With r²SCAN on r²SCAN+rVV10 geometries, we obtain for an N atom (bonded to 2 H and N, and to Ru of the surface) of intact adsorbed N2H4 on Ru(0001)-(2×2) with 0.25 ML of O in hcp sites (θ = 0.99 nm⁻²) a Bader charge of N (ground state) of -0.82 e, a Bader charge of N (with the core hole, counting its charge) of -0.99 e and an adsorbate's gain of Bader electrons with the core hole (which overstates the charge transfer) of 0.43.

Calculations on the gas-phase reaction BMe(OMe)2 → BMe(OMe) + OMe with PBE0-D3(BJ) yield a B-O distance to the leaving ligand in the reactant of 1.367 Å, a total Wiberg-Mayer bond order to the leaving ligand of 1.11, a relaxed force constant of the bond that breaks of 589 N/m, a Bader charge on the leaving ligand in the reactant of -0.79 e and an electronic dissociation energy to unrelaxed fragments of 565 kJ/mol.

Calculations on P substituting for Al at the coincidence interface of Al-terminated θ-CuAl2(001) with two sheets of graphene (one solute atom per 1.08 nm², matched at 3:20 surface cells, rotated by 15°, graphene strained by 3.5% and -0.4%) with r²SCAN+rVV10 (remark: the same calculation in r2SCAN missed its lab check; an idealized interface, with no sites tried inside the graphene) yield a Rice-Wang change in the work of separation per solute atom (negative if embrittling) (solute on the CuAl2 fracture surface) of 0.03 eV and a change in the work of separation per area (solute on the CuAl2 fracture surface) of 0.00 J/m².

With HSE06 on r²SCAN geometries, we obtain for an O atom (bonded to 2 Ga and 1 Zn; 3.90 Å from the defect) at interstitial H (charge +1; as a hydroxyl; nearest metals Ga at 2.3 Å, Zn at 2.4 Å, Ga at 3.3 Å, Zn at 3.3 Å and Zn at 3.4 Å) in amorphous oxide with a metal composition of In:Ga:Zn = 1:3:2 (remark: such values missed their lab check; a learned potential made the glass) a quadrupole coupling C_Q of ¹⁷O of 4.09 MHz.

Calculations on an O atom (bonded to 3 Ga; 2.66 Å from the defect) at an O vacancy (charge 0; the missing O was bonded to 3 Ga; nearest metals Ga at 1.5 Å, Ga at 1.7 Å, Ga at 2.6 Å, Ga at 3.4 Å and Zn at 3.4 Å) in amorphous oxide with a metal composition of In:Ga:Zn = 1:2:1 with r2SCAN meta-GGA (remark: such values missed their lab check; a learned potential made the glass) yield a quadrupole coupling C_Q of ¹⁷O of 6.29 MHz and a field-gradient asymmetry η of 0.48.

Calculations on an orthorhombic (Pca2_1) Hf0.5Zr0.5O2(001) ferroelectric capacitor with W(110) electrodes at zero bias (abrupt-interface single-domain slab with 8 cation planes, ordered cation arrangement, film lattice imposed in plane on bcc W, zero of polarization at cubic fluorite, 1/2 F inserted at the top interface per topmost cation, P toward the bottom electrode) with TASK on r²SCAN+rVV10 geometries (remark: not checked against measurements) yield an out-of-plane electric field in the film (negative if it opposes the polarization) of 2.7 MV/cm.

Calculations on an ordered monolayer of the silanetriol C10H7F17O3Si (O-H* + R-Si(OH)3 → O-Si(OH)2R* + H2O, R = 1H,1H,2H,2H-perfluorodecyl) on (0001) face of beta-Si3N4 covered with 6.0 OH and 6.0 NH per nm² (surface density 2 molecules per nm², 1 in each cell) with BEEF-vdW on rev-vdW-DF2 geometries (remark: this kind of calculation missed its lab check; such changes were mostly too negative; the silanes aren't cross-linked) yield a change in work function on coating (the step in the vacuum level, with no band bending) of -1.08 eV.

With RPBE//r²SCAN+rVV10, we obtain for the etch step (*Si)(*SiF)2SiF + MeOH(g) → (*Si)(*SiF)2Si(OCH3) + HF(g) (MeOH replacing F) on Si(110) surface with each topmost Si atom bonded to one F atom (1.25 nm² surface cell) (remark: r2SCAN+rVV10 missed its lab check on barriers) an activation barrier (from the adsorbed state) of 1.30 eV, a transition-state energy (relative to the separated reactants) of 1.37 eV, a reverse barrier (from the adsorbed products) of 0.36 eV and an overall barrier (largest rise from any state to a later one, desorption included) of 1.37 eV.

Calculations on the aqueous conversion of [Hf(C2O4)(OH)2(H2O)3] (pentagonal bipyramidal, singlet, ligand bound by 2 carboxyl O) to [Hf(C2O4)(OH)2(H2O)4] (dodecahedral, singlet, ligand bound by 2 carboxyl O) (balanced by liquid water; ligand, in any protonation state: oxalate) with r²SCAN-D4/SMD//B3LYP-D4 with no outer waters (remark: not checked against measurements) yield a standard Gibbs energy change at 25 °C of 27.7 kJ/mol.

Calculations on P at the coincidence interface of Ru(0001) with bcc Ta(110) (one solute per 0.76 nm² of interface, lattice-matched at 6:5 surface cells with a 19.5° twist, mismatch strain of 0.2% and -1.8% taken up by Ta) with RPBE (remark: not checked against measurements; an idealized interface, with no sites tried inside the Ta) yield a segregation energy from a substitutional site in bulk Ru (negative if bound) (most stable site) of -1.15 eV.

With PBEsol ΔSCF on r²SCAN+rVV10 geometries, we obtain for a C atom (bonded to H and 2 C, and to Cu of the surface; one of 2 alike) of intact adsorbed benzaldehyde on bare Cu(111) slab (θ = 1.14 nm⁻²) (remark: its lab check passed, but had no case like this) a core-level C 1s binding energy (from the Fermi level, calibrated to one measured line) of 284.50 eV.

With r²SCAN+rVV10, we obtain for an isolated Ti atom on suspended single-layer h-BN with a V_B defect whose 3 nearest-neighbour atoms are replaced by O (adsorption geometry, 71-atom sheet under periodic boundary conditions) a highest filled level relative to the vacuum (on the atom's side) of -3.00 eV and a lowest empty level relative to the vacuum (on the atom's side) of -1.86 eV.

Calculations on a vacancy of Ga paired with O in place of N at the 180° domain wall on (10-10) in wurtzite GaN (the zigzag inversion boundary IDB*, charge -2, defect at (0.333, 0.667, 0) and (0.333, 0.667, -0.5) of the non-polar parent's cell, one defect per 99 Å² of wall, wall moving held flat) with HSE06 on r²SCAN+rVV10 geometries (remark: not checked against measurements) yield a barrier for the same area of wall without the defect of 3.425 eV.

With r²SCAN + T-matrix and Boltzmann transport, we obtain for Sb replacing Zn (Sb_{Zn}) in zinc oxide (q = +1, without phonon-carrier scattering, orientational average) (remark: this method missed its lab check on dopants that give free carriers; the defect's scattering is probably a little low) a threshold defect concentration (lowering the lattice thermal conductivity at 300 K by 10%) of 3.8e+18 cm⁻³ and a threshold defect concentration (lowering the lattice thermal conductivity at 300 K by 50%) of 8e+19 cm⁻³.

With r2SCAN meta-GGA, we obtain for Al diffusion by exchange with a vacancy in dimolybdenum nitride (I41/amd) (occupying the Mo lattice site, associated with a missing Mo atom) (remark: not checked against measurements; the host's order may not be its lowest; the perfect host can distort, which makes this less sure; may not be converged with the cell's size) a solute-vacancy binding energy (positive if they attract) of 0.01 eV.

With B3LYP-D4/C-PCM, we obtain for the first reaction intermediate formed when the NH2O⁻ ion cleaves the Si-Ge bond of Si(GeH3)(OH)2-GeH3 (a model cluster for SiGe) in aqueous solution (3 further explicit waters, etchant at 1 mol/L, associative path; at this point: adduct) a Si-Ge distance (bond to the leaving group) of 2.593 Å.

Calculations on an O atom (neighbours Zn at 1.92 Å (which has 4 O), In at 2.07 Å (6 O), In at 2.11 Å (6 O)) in amorphous oxide with a metal composition of In:Ga:Zn = 10:1:1 (quenched sample no. 3, free of defects) with HSE06 ΔSCF on r²SCAN geometries (remark: not checked against measurements; a learned potential made the glass) yield a core-level O 1s binding-energy shift (relative to its element's mean in the defect-free film) of -0.57 eV.

Calculations on one H2O molecule in amorphous-phase Al2SiO5 (at one cell's limiting aperture, a ring window of 3 Al, 4 Si and 7 O atoms, centered 1.45 Å from the closest atom of the undeformed glass, nearest contact H–O 1.71 Å) with transition-state theory on r²SCAN+rVV10 (remark: not checked against measurements; a learned potential made the glass; for the intact gas, which may also react with the glass; uncertain by an order of magnitude or more; a real film may be far more permeable) yield a log10 of the permeability in mol/(m s Pa) (that cell's, dilute gas, 200 °C) of -28.4, a log10 of the permeability in mol/(m s Pa) (that cell's, dilute gas, 400 °C) of -24.8 and a log10 of the permeability in mol/(m s Pa) (that cell's, dilute gas, 900 °C) of -21.0.

Calculations on Sr in place of Hf at the 180° domain wall on (010) in polar orthorhombic (Pca21) HfO2 (with the tetragonal pattern kept and the polar layers in register, charge -2, defect at (0, 0, 0) of the non-polar parent's cell, one defect per 53 Å² of wall, wall moving with oxygen staying in its cation tetrahedron) with LDA on r²SCAN+rVV10 geometries (remark: not checked against measurements; the wall slides freely from some places; uncorrected for its images' field, which can attract the wall) yield a highest overall climb for the wall to pass the defect (easier direction) of 0.453 eV and a highest overall climb for the wall to pass the defect (harder direction) of 0.455 eV.

Calculations on Cu in an interstitial position complexed with C replacing O (Cu_{i}–C_{O}) in alpha-quartz silica (net charge +1, spin quantum number 1, approx. C1 local symmetry) with PBEsol on HSE06 geometries (remark: the ground state is unsure) yield a net spin on all the C atoms of 1.07 electrons, a net spin on all the Cu atoms of 0.52 electrons, a net spin on all the O atoms of 0.33 electrons and a net spin on all the Si atoms of 0.08 electrons.

Calculations on SiI3CH2CHCH2* dissociation to CH2CHCH2* + SiI3* on CoSi2(111)-Si with RPBE//rev-vdW-DF2 (remark: the reactant is unbound in this method, so this means little) yield an activation barrier from the adsorbed reactant of 1.38 eV.

With r2SCAN meta-GGA, we obtain for an O atom (bonded to 1 In, 1 Ga and 1 Zn; to 1 In, 1 Ga and 2 Zn without the defect; 1.74 Å from the defect) at an O vacancy (charge +2; the missing O was bonded to 2 Ga and 1 Zn; nearest metals Zn at 1.8 Å, Ga at 2.2 Å, Ga at 2.3 Å, Zn at 2.9 Å and Zn at 3.4 Å) in InGaZnO4 with an amorphous structure (remark: such values missed their lab check; a learned potential made the glass) a quadrupole coupling C_Q of ¹⁷O of 4.69 MHz and a field-gradient asymmetry η of 0.07.

Calculations on the complex formed by two interstitial nitrogen atoms in copper dialuminide (I4/mcm) (N atoms separated by 4.94 Å in a θ-phase supercell of 96 sites, each next to 4 Al, no host atom adjacent to both) with r2SCAN meta-GGA (remark: not checked against measurements; may not be converged with the k-mesh) yield a binding energy (positive if they attract) of -0.038 eV.

With ωB97X-D3(BJ), we obtain for gaseous Zn(NCO) (name: (isocyanato)zinc) a zero-point energy of 0.346 eV.

With scalar-relativistic Hartree-Fock, we obtain for the Ti–La pair (neutral atoms, isolated) (lowest state found, referenced to the free atoms) (remark: not checked against measurements) an interaction energy (1.3 Å apart) of 52.91 eV, an interaction energy (1.4 Å apart) of 36.14 eV, an interaction energy (1.5 Å apart) of 24.96 eV, an interaction energy (1.6 Å apart) of 17.41 eV, an interaction energy (1.8 Å apart) of 8.775 eV and an interaction energy (2 Å apart) of 4.609 eV.

Calculations on the fragmentation of an isolated Hf(SH)3 molecule into Hf(SH)2⁻ and SH upon electron attachment with CCSD(T)//ωB97X-D3(BJ) (remark: not checked against measurements) yield a thermochemical threshold energy at 0 K of 2.62 eV.

Calculations on a Si dangling bond (backed by two O and one Si) near the interface of SiO2 on Si(110) (1.4 Å into the amorphous SiO2 from interface 1, total charge 0, reaction: Si• + HCl → Si-Cl + H) with r²SCAN+rVV10 (remark: one path at one site in one model; not checked against measurements) yield a forward barrier of 0.60 eV, a reverse barrier of 0.63 eV and a reaction energy (final less initial state) of -0.03 eV.

With r2SCAN meta-GGA, we obtain for Gd-doped wurtzite GaN with Gd on 8.33% of cation sites ((0001) film, ε_xx = ε_yy = -1%, single SQS cell (Ga44Gd4N48)) (remark: not checked against measurements) an electromechanical coupling kt² of 1.8 %.

Calculations on In replacing Hf (In_{Hf}) in m-hafnium oxide (charge 0, spin 1/2, about C1 symmetry, nucleus: Hf with 7 O at 2.03 to 2.27 Å, 4.68 Å from the atom with the most spin) with PBEsol on HSE06 geometries (remark: a lower, rearranged state exists) yield a net spin on the atom (in its Voronoi cell) of 0.002 electrons.

With optB88-vdW//rev-vdW-DF2, we obtain for BHF2 adsorbed on Mo(321) (remark: the same calculation in rev-vdW-DF2 missed its lab check on binding energies) a harmonic free energy of adsorption at 10 Pa (200 °C) of 0.05 eV, a harmonic free energy of adsorption at 10 Pa (300 °C) of 0.30 eV and a harmonic free energy of adsorption at 10 Pa (400 °C) of 0.54 eV.

With optB88-vdW//PBE0-D3(BJ), we obtain for the gas-phase reaction AlHI2 → AlHI + I (remark: not checked against measurements) a reaction enthalpy at 298 K of 316.3 kJ/mol.

With B2GP-PLYP-D3(BJ)//ωB97X-D3(BJ), we obtain for the gas-phase DEA reaction NbOCl + e⁻ → NbO⁻ + Cl (remark: not checked against measurements; spin-contaminated) a thermochemical threshold energy at 0 K of 3.48 eV.